Computed values

Compound & Symmetry & System & Functional & Remark & Result \\
\hline
NH2-terminated α-cristobalite SiO2(101) at 4.9 NH2 nm⁻² & - & etch step (*O)2Si(OH)2 + H2O(g) + H2O(g) → (*O)Si(OH)3 + *OH + H2O(g) (H2O breaking the Si-O back bond, with a second H2O as the proton's relay; once the site has reacted with 1 H2O), in-plane cell area of 1.63 nm² & r2SCAN+rVV10 & this method missed its lab check on barriers; a better way to the gas may need less; a higher saddle may lie on the way; a lower path may exist; the surface is metastable, as it has a lower form & max(E_later − E_earlier) over all pairs of states on the reaction pathway, desorption included 1.28 eV \\
Hf & P63/mmc & dissolved V & PBEsol on r2SCAN geometries & the same calculation in r2SCAN missed its lab check on differences between solutes & equilibrium vacancy-mechanism diffusion activation energy Q, measured from its lowest-energy site 3.07 eV \\